Computed values

crystal & symmetry & case & method & remark & result \\
\hline
bare AlN (10-10) substrate & - & C atom (in C4H10AlO; bonded to 3 H and Al) of reacted AlMe2(OiPr) (split into C4H10AlO (on Al and N) and CH3 (on Al)), coverage 0.59 × 10¹⁴ cm⁻² & r2SCAN ΔSCF on r2SCAN+rVV10 geometries & its lab check passed, but had no case like this; other products may be lower & binding energy Eb of the carbon 1s level with respect to the vacuum level of the surface without adsorbates (calibrated to one measured line) 288.70 eV \\
[Bi(NO3)2(H2O)4]+ in aqueous media & - & distorted dodecahedral, singlet, ligand bound by 4 O; ligand, in any protonation state: nitrate & B3LYP-D4/C-PCM with no outer waters & - & O–H bond length of the H with the most positive partial charge 0.973 angstrom; vibrational ZPE 335.3 kJ mol⁻¹; coordination number of Bi 8 \\
sinoite (disilicon dinitride oxide) & - & point defect Ge_Si, charge -2, atom: Ge with 1 O at 1.83 Å and 2 N at 2.03 to 2.04 Å, part of the defect & HSE06 ΔSCF on r2SCAN geometries & such values missed their lab check; metastable, as the same atoms form a lower defect & Ge 2p core-level binding energy shift relative to substitutional Ge on the Si site in charge state 0 -3.21 eV \\
In-site-doped InP (F-43m) with 6.1×10²⁰ Ti atoms per cm³ (3.12% of that sublattice) & - & neutral dopant array, unrelaxed cell (undoped r2SCAN+rVV10 lattice), site symmetry -42m, SOC off & TASK on r2SCAN geometries & not checked against measurements; another form is close in energy, and other methods may prefer it; other states lie between the host-like edges & calculated dopant-induced band-gap change ΔEg between host-derived band edges 0.149 eV \\
Hf(NMe2)4 adsorbed on fluorinated anatase TiO2(101), with 5.2 terminal F and 5.2 bridging F per nm² & - & coverage 0.86 per nm², reacted: its Hf on 2 F, rearranged, and in the adsorbate 1 N-N bond formed & RPBE-D3//r2SCAN+rVV10 & not checked against measurements; electrons probably enter the slab's conduction band, so it's sensitive to the cell and method; other products may be lower & reactive adsorption energy from the gas (negative if exothermic) -2.20 eV \\
α-alumina & R-3c & point defect Ru_i, charge +3, spin 1/2, about C1 symmetry, nucleus: Ru with 6 O at 1.93 to 2.07 Å and 1 Al at 2.26 Å, part of the defect and with the most spin & HSE06 & not checked against measurements & quadrupolar coupling constant of ruthenium-101 -188 MHz; nuclear quadrupole coupling asymmetry η 0.86 \\
o-hafnium oxide & Pca2_1 & point defect Ta_Hf, charge 0, spin 1/2, about C1 symmetry, nucleus: Hf with 7 O at 2.04 to 2.25 Å, 3.52 Å from the atom with the most spin & HSE06 & the electron may be partly the host's own & atomic spin population (Voronoi partitioning) 0.002 electrons; atomic d spin population ρd (PAW sphere) 0.001 electrons \\
boron nitride (BN) & F-43m & O_N–Vac_B, charge -1, spin 1/2, about Cs symmetry, nucleus: B with 4 N at 1.47 to 1.59 Å, 3.06 Å from the atom with the most spin, mean of 2 alike & r2SCAN on HSE06 geometries & in a test radical the isotropic part was over 25% off the all-electron value & isotropic component of the boron-11 hyperfine interaction -4.88 MHz; b(¹¹B) (A∥ = a + 2b) 0.75 MHz \\